DFT results

## Si(100)-(2×1) with Cl-saturated dimers (1 Cl on each dimer Si), one impact of a neutral 75 eV Ar atom, incident along the normal, aimed at a point 0.1 Å from the middle of the widest gap between the top atoms, on a line that passes 1.90 Å from Si 1.2 Å below the top and 0.15 Å from Si 2.5 Å below the top, slab at 0 K, at maximum force on the projectile
PBEsol on r2SCAN geometries results
remark: not checked against measurements; one trajectory, not a mean
potential energy change ΔE_pot from the resting slab and far-off projectile: 33.65 eV

## bare TiN(100) surface, one impact of a neutral 25 eV O atom, incident along the normal, aimed at a point 0.1 Å from the highest Ti atom, on a line that passes 0.10 Å from Ti 0.2 Å below the top and 0.10 Å from N 2.2 Å below the top, slab at 0 K, at the moment of the greatest force on the projectile
PBEsol on r2SCAN geometries results
remark: not checked against measurements; the pseudopotentials make the closest collision's repulsion too high; one trajectory, not a mean
potential energy change ΔE_pot from the resting slab and far-off projectile: 19.60 eV

## reconstructed β-Si3N4(0001) without any termination, one impact of a neutral 35 eV Ar atom, normal incidence, impact line 1.78 Å from a N atom 0.8 Å below the top and 0.46 Å from a Si atom 1.9 Å below the top, slab at 0 K, at peak force on the projectile
RPBE on r2SCAN geometries results
remark: not checked against measurements; one trajectory, not a mean
potential energy change ΔE_pot from the resting slab and far-off projectile: 19.80 eV

## unsupported monolayer h-BN, one impact of a neutral 50 eV Ar atom, incident at 75° from the normal, on a line that passes 1.75 Å from N at the top and 1.78 Å from B at the top, slab at 0 K, at the moment of the greatest force on the projectile
RPBE on r2SCAN geometries results
remark: not checked against measurements; one trajectory, not a mean
potential energy change ΔE_pot from the resting slab and far-off projectile: 3.25 eV

## fluorinated monoclinic HfO2(-111) with 18.3 × 10¹⁴ F atoms/cm², one impact of a neutral 5 eV Cl atom, normal incidence at 0 K, aimed 0.1 Å off the highest Hf, the path missing an F 1.8 Å above the top by 0.54 Å and a top-level Hf by 0.10 Å, when the force on the projectile is largest
RPBE on r2SCAN geometries results
remark: not checked against measurements; one trajectory, not a mean
potential energy change ΔE_pot from the resting slab and far-off projectile: 2.39 eV

## uncovered W(110) substrate, one impact of a neutral 50 eV Ar atom, at peak projectile force in an impact at 75° to the surface normal on a slab at 0 K, incoming line at perpendicular distances of 1.83 and 1.43 Å from two uppermost W atoms
RPBE on r2SCAN geometries results
remark: not checked against measurements; one trajectory, not a mean
potential energy change ΔE_pot from the resting slab and far-off projectile: 4.36 eV

## uncovered alpha-Al2O3(0001) surface, one impact of a neutral 25 eV Ar atom, incident along the normal, aimed at a point 0.1 Å from the highest Al atom, on a line that passes 0.10 Å from Al at the top and 1.61 Å from O 0.1 Å below the top, slab at 0 K, at the moment of the greatest force on the projectile
r2SCAN+rVV10 on r2SCAN geometries results
remark: not checked against measurements; one trajectory, not a mean
potential energy change ΔE_pot from the resting slab and far-off projectile: 12.38 eV

## MoS2 monolayer, one impact of a neutral 25 eV F atom, incident along the normal, aimed at a point 0.1 Å from the highest Mo atom, on a line that passes 1.77 Å from S at the top and 1.80 Å from S at the top, slab at 0 K, at the moment of the greatest force on the projectile
RPBE on r2SCAN geometries results
remark: not checked against measurements; one trajectory, not a mean
potential energy change ΔE_pot from the resting slab and far-off projectile: 20.02 eV

## α-cristobalite SiO2(101) with 2.4 OSiMe3 and 2.4 OH per nm², one impact of a neutral 25 eV Ar atom, incident along the normal, aimed at a point 0.1 Å from the highest Si atom, on a line that passes 0.87 Å from H 2.2 Å above the top and 1.28 Å from C 1.2 Å above the top, slab at 0 K, at the moment of the greatest force on the projectile
HSE06 on r2SCAN geometries results
remark: not checked against measurements; one trajectory, not a mean
potential energy change ΔE_pot from the resting slab and far-off projectile: 13.35 eV

## bare Ru(0001), one impact of a neutral 5 eV H atom, incident along the normal, on a line that passes 0.77 Å from Ru at the top and 1.30 Å from Ru 2.0 Å below the top, slab at 0 K, at the moment of the greatest force on the projectile
DFT (r2SCAN) results
remark: not checked against measurements; one trajectory, not a mean; leaves out the loss to the electrons, which may be larger
potential energy change ΔE_pot from the resting slab and far-off projectile: 2.08 eV